Calculated properties

When interstitial O in non-crystalline In-Zn oxide of metal ratio In:Zn = 2:1 (at a site where it rests at charge 0 as a peroxide ion, with O bonded to In at 2.26 Å, In at 2.31 Å, In at 2.34 Å, and O bonded to In at 2.22 Å, In at 2.33 Å, Zn at 2.47 Å, Fermi level at the conduction band minimum, against ½O2) is calculated with HSE06 (relaxed in HSE06) (remark: a learned potential made the glass; not checked against measurements, and a related check on crystals missed; one site in one model), the E_form, charge state 0 is 0.55 eV, the E_form, charge state -1 is 0.27 eV and the E_form, charge state -2 is -0.78 eV.
When an interstitial N2 in amorphous InGaZnO_x (In:Ga:Zn = 1:1:4) (site next to a void, relaxing at q = 0 to an N2 molecule with one N–Zn bond of 2.44 Å and no metal bond on the other N, Fermi level at the CBM, referenced to gas-phase N2) is calculated with HISS (remark: a learned potential made the glass; not checked against measurements; without dispersion; one site in one model), the E_form, charge state 0 is 1.59 eV.
We ran r2SCAN on Cl on O's site in amorphous In-Zn oxide (In:Zn = 1:2) (at an O site originally bonded to Zn at 1.95 Å, Zn at 2.03 Å, In at 2.12 Å, In at 2.51 Å, Fermi level at the conduction band minimum, against ½Cl2 and ½O2) (remark: a learned potential made the glass; not checked against measurements; one site in one model) and found that its E_form, charge state +1 is 0.37 eV.
When a defect of charge +2 consisting of holes self-trapped as a peroxide in an amorphous oxide of indium, gallium and zinc in the atomic ratio 3:2:1 (in the few-Å vicinity of a VBM O atom, initially threefold coordinated (Zn 1.89 Å, Zn 1.95 Å, In 2.00 Å), electron chemical potential at the CBM, w.r.t. the pristine film) is calculated with HISS (remark: a learned potential made the glass; not checked against measurements, and a related check on crystals missed; one site in one model), the E_form, charge state +2 is 4.28 eV.
When V_O defect in the interface region of a-SiO2 on a-InGaZnO4, interface model 2 (with the Fermi level at the a-InGaZnO4 VBM and O2 molecules as reference state, 2.1 Å into a-InGaZnO4 from interface 2, bonds to 1 gallium, 2 indium and 1 zinc) is calculated with HISS (remark: one site in one model; not checked against measurements), the E_form(q = 0) is 4.98 eV.
We ran r2SCAN on self-trapped holes (a peroxide at charge +2) in amorphous In-Zn oxide (In:Zn = 1:3) (on atoms within a few Å of an O site at the top of the valence band, originally bonded to Zn at 1.91 Å, Zn at 2.06 Å, Zn at 2.08 Å, In at 2.15 Å, Fermi level at the conduction band minimum, against the perfect film) (remark: a learned potential made the glass; not checked against measurements, and a related check on crystals missed; one site in one model; the holes would rather be in the valence band) and found that its E_form, charge state +2 is 2.54 eV.
We ran HSE06 on a-InGaZnO (In:Ga:Zn = 1:3:2) with one O atom replaced by F (O site originally coordinated by three Ga at 1.85, 1.87 and 1.89 Å, Fermi level at the CBM, relative to ½F2 and ½O2) (remark: a learned potential made the glass; not checked against measurements; one site in one model; the ion has left its site, so it's more like an interstitial near a neutral vacancy) and found that its E_form, charge state -1 is 1.10 eV.
We ran r2SCAN+rVV10//rev-vdW-DF2 on Mo(N(CH3)2)2N adsorbed on Mo/N-terminated β-Mo2N(001) (remark: the same calculation in rev-vdW-DF2 missed its lab check) and found that its formation energy (reference phases: Mo(s), CH4(g), NH3(g), H2(g)) is 1.82 eV.
We ran optB88-vdW//rev-vdW-DF2 on adsorbed H atom on I-precovered Ir(111), I precoverage 3.9 × 10¹⁴ cm⁻² (1.03 nm² surface supercell) (remark: the same calculation in rev-vdW-DF2 missed its lab check on clean surfaces) and found that its energy of formation from H2(g) is -0.41 eV and its shift in adsorption energy vs. the clean surface (positive if weaker) is 0.06 eV.
When a-InGaZnO (In:Ga:Zn = 4:2:3) with one O atom replaced by F (O site with Ga–O = 1.85 Å and In–O = 2.09, 2.14 Å before defect formation, EF = E_CBM, chemical potentials from ½F2 and ½O2) is calculated with HSE06 (remark: a learned potential made the glass; not checked against measurements; one site in one model), the E_form, charge state +1 is -1.07 eV and the E_form, charge state -1 is 0.28 eV.
We ran optB88-vdW//rev-vdW-DF2 on CH2CCHCC on the mixed aluminum/rhodium-terminated RhAl (110) surface (remark: the same calculation in rev-vdW-DF2 missed its lab check) and found that its formation energy w.r.t. CH4(g) + H2(g) is 7.05 eV.
We ran r2SCAN on one F atom replacing one O atom in amorphous In-Ga oxide (In:Ga atomic ratio 1:1) (for EF at the conduction band minimum and ½F2 and ½O2 reservoirs, at the oxygen site formerly bound to gallium at 1.90 and 1.92 Å and indium at 2.24 Å) (remark: a learned potential made the glass; not checked against measurements; one site in one model; may include the glass's own relaxation; in a larger cell the conduction band may take its electrons) and found that its E_form, charge state -1 is 0.83 eV.